Computed values

amorphous silicon-arsenic-tellurium-selenium (8 at.% Si, 27 at.% As, 30 at.% Te and 35 at.% Se) by r²SCAN with HSE06's shift (remark: a learned potential made the glass; this method failed a lab check: Tauc gap, between like materials) => computed E_g (Tauc) 1.05 eV
amorphous germanium-antimony-tellurium-selenium (35 at.% Ge, 9 at.% Sb, 25 at.% Te and 31 at.% Se) by r²SCAN with HSE06's shift (remark: a learned potential made the glass; this method failed a lab check: Tauc gap, between like materials) => computed E_g (Tauc) 0.734 eV
a-Si19.6B11.8K7.8O60.8 by r²SCAN with HSE06's shift (remark: a learned potential made the glass) => computed E_g (Tauc) 6.76 eV, n (λ = 633 nm) 1.482
a-Si29.4Al4.8O65.9 by r²SCAN with HSE06's shift (remark: a learned potential made the glass) => computed E_g (Tauc) 7.25 eV, n (λ = 633 nm) 1.481
amorphous germanium-selenium-sulfur (50 at.% Ge, 5 at.% Se and 45 at.% S) by r²SCAN+rVV10 (remark: a learned potential made the glass) => mass per unit volume 3.773 g/cm^3, E-modulus 34.7 GPa, mean coordination 2.99, mean bond distance 2.375 Å, energy of formation -0.162 eV per atom
a-Zr20.3Pb19.5O60.2 by r²SCAN+rVV10 (remark: a learned potential made the glass) => mass per unit volume 6.689 g/cm^3, E-modulus 55.4 GPa, average coordination number of the cations 5.22, mean bond distance 2.221 Å, energy of formation -2.66 eV per atom
a-Zn32.6In14O53.5 by r²SCAN+rVV10 (remark: a learned potential made the glass) => mass per unit volume 6.028 g/cm^3, E-modulus 93.5 GPa, average coordination number of the cations 4.54, mean bond distance 2.047 Å, energy of formation -1.60 eV per atom
a-Si22K12.7Na4.2B3.4O57.6 by r²SCAN+rVV10 (remark: a learned potential made the glass) => mean bond distance 2.198 Å, energy of formation -2.72 eV per atom
amorphous Ta50Bi38Ti12 oxide by r²SCAN with HSE06's shift (remark: a learned potential made the glass) => computed E_g (Tauc) 4.12 eV, n (λ = 633 nm) 2.246
amorphous Ga36Si28W20Zn16 oxide by r²SCAN (remark: a learned potential made the glass) => static dielectric constant ε_0 7.97
amorphous Mo70B30 by r²SCAN (remark: a learned potential made the glass) => mass per unit volume 9.001 g/cm^3, mean coordination 11.9, mean bond distance 2.655 Å, energy of formation -0.00832 eV per atom
amorphous Si70Al30 oxynitride with 70% N by r²SCAN+rVV10 (remark: a learned potential made the glass) => mass per unit volume 2.942 g/cm^3, E-modulus 195 GPa, average coordination number of the cations 4.04, mean bond distance 1.758 Å, energy of formation -1.66 eV per atom